According to r2SCAN meta-GGA, a (21-30)-oriented surface of radium tin oxide (RaSn3O4) (P-62c, no. 190) has a surface energy of 0.42 J m⁻².